elementary step Al(C2H5)3* + NiCl2* → Al(C2H5)3Cl* + NiCl* on Al-terminated NiAl(100) / optB88-vdW//rev-vdW-DF2 (remark: the same calculation in rev-vdW-DF2 missed its lab check; close to its periodic image, so may depend on the cell's size; the barrier may be far too high, as the path may not begin at the reactant's lowest pose; only an estimate, as no saddle converged) / activation barrier from reactants adsorbed at infinite separation: 0.39 eV
reaction RhCp(CO)2* + O* → RhCp(CO)* + CO2* on Rh(100) / r2SCAN+rVV10//rev-vdW-DF2 (remark: the same calculation in rev-vdW-DF2 missed its lab check; an adsorbate's ring lies on the surface, and has nearly left its metal; only an estimate, as no saddle converged) / activation barrier from reactants adsorbed at infinite separation: 1.32 eV
Zr(CH3)I3* + H* → ZrI3* + CH4* step on Al-terminated ZrAl3(110) with the D0₂₃ structure / RPBE//rev-vdW-DF2 / activation barrier from reactants adsorbed at infinite separation: 0.78 eV
reaction TiCpCl3* + Si* → TiCpCl2* + SiCl* on Si/Ti-terminated Ti5Si3(0001) / RPBE//rev-vdW-DF2 (remark: the program warned about an electronic state) / activation barrier from reactants adsorbed at infinite separation: 1.73 eV
reaction Al(CH3CH(CH2)CH3)3I* + Cu* → Al(CH3CH(CH2)CH3)2I* + Cu(CH3CH(CH2)CH3)* on Al/Cu-terminated θ-CuAl2(101) / optB88-vdW//rev-vdW-DF2 (remark: the same calculation in rev-vdW-DF2 missed its lab check) / activation barrier from reactants adsorbed at infinite separation: 0.78 eV
reaction Ru(C6H6)(chd)* + O* → Ru(C6H6)* + cyclo[CH(O)CH2CH2CHCHCH]* on Ru(10-11), chd: 1,3-cyclohexadiene / rev-vdW-DF2 (remark: this method missed its lab check; the path may rise further; only an estimate, as no saddle converged) / activation barrier from reactants adsorbed at infinite separation: 1.54 eV
Si2H6* + F* → SiH3SiH2* + HF* step on Si-terminated TiSi2(111) in the C54 structure at 15.4 nm⁻² F precoverage, lateral cell area: 1.36 nm² / optB88-vdW//rev-vdW-DF2 (remark: the same calculation in rev-vdW-DF2 missed its lab check on clean surfaces' barriers; the surface itself rearranges; the layer rearranges into a lower form than its reference; it may split as it lands; an adsorbed state may be short-lived; the layer has a lower arrangement that the search missed; may include a further rebuilding of the surface) / activation barrier from reactants adsorbed at infinite separation: 2.30 eV
reaction Ir(acac)3* + O* → Ir(CH3C(O)CC(CH3)O)(acac)2* + OH* on Ir(211) precovered with 5.5 O per nm², 1.82 nm² cell, acac: acetylacetonate / optB88-vdW//rev-vdW-DF2 (remark: the same calculation in rev-vdW-DF2 missed its lab check on clean surfaces' barriers; the layer rearranges into a higher form than its reference, and a lower one may exist; the search may have missed a lower arrangement of the layer) / activation barrier from reactants adsorbed at infinite separation: 1.01 eV
step SiH4* + Cl* → SiH3* + HCl* on Mo(321) with a preadsorbed Cl coverage of 7.2 nm⁻², lateral cell area: 1.11 nm² / RPBE//rev-vdW-DF2 (remark: an adsorbed state may be short-lived; it may split as it lands; the barrier may be far too high, as the path may not begin at the reactant's lowest pose; the layer rearranges into a higher form than its reference, and a lower one may exist; the path's real top is probably higher; a lower path, on which other bonds change too, may exist; only an estimate, as no saddle converged) / activation barrier from reactants adsorbed at infinite separation: 3.22 eV
the reaction H2* + Cl* → HCl* + H* on Al/Cu-terminated η2-CuAl(001) (axes b < c < a) / optB88-vdW//rev-vdW-DF2 (remark: the same calculation in rev-vdW-DF2 missed its lab check) / activation barrier from reactants adsorbed at infinite separation: 1.88 eV
the reaction Al(CH3CH(CH2)CH3)3Cl* + RuCl3* → Al(CH3CH(CH2)CH3)2Cl* + Ru(CH3CH(CH2)CH3)Cl3* on Al/Ru-terminated RuAl(110) / rev-vdW-DF2 (remark: this method missed its lab check) / activation barrier from reactants adsorbed at infinite separation: 0.60 eV
*Si3H8 + *F → *SiH3SiH2SiH2 + *HF over Si-terminated HfSi(210) (cell axes b < c < a) / rev-vdW-DF2 (remark: this method missed its lab check; an adsorbate has partly split; the barrier may be too low, as DFT didn't follow the whole path) / activation barrier from reactants adsorbed at infinite separation: 1.91 eV
MoI4* + H* → MoI3* + HI* on Mo3Si(110) (Si termination, precovered with 14.8 H per nm²), lateral cell area: 1.35 nm² / rev-vdW-DF2 (remark: this method missed its lab check on clean surfaces' barriers; the layer rearranges into a higher form than its reference, and a lower one may exist; an adsorbed state may be short-lived; the barrier may be far too high, as the path may not begin at the reactant's lowest pose; only an estimate, as no saddle converged) / activation barrier from reactants adsorbed at infinite separation: 2.59 eV
the reaction HfCl* + H* → Hf* + HCl* on Hf/N-terminated HfN(100) / optB88-vdW//rev-vdW-DF2 (remark: the same calculation in rev-vdW-DF2 missed its lab check; freeing the products takes more than this barrier; a lower minimum lies just before the saddle; only an estimate, as no saddle converged; a reactant or product has no intact minimum) / activation barrier from reactants adsorbed at infinite separation: 3.37 eV
elementary step Ti(CH3)Cl3* + AlCl2* → Ti(CH3)Cl2* + AlCl3* on Al-terminated Al3Ti(110) / r2SCAN+rVV10//rev-vdW-DF2 (remark: the same calculation in rev-vdW-DF2 missed its lab check; may include the slab's own magnetism) / activation barrier from reactants adsorbed at infinite separation: 0.30 eV
surface reaction BF* + H* → HF* + B* on the Pt(111) surface / r2SCAN+rVV10//rev-vdW-DF2 (remark: the same calculation in rev-vdW-DF2 missed its lab check; the saddle is only one stage's, and another may be higher; DFT didn't follow the whole path) / activation barrier from reactants adsorbed at infinite separation: 2.50 eV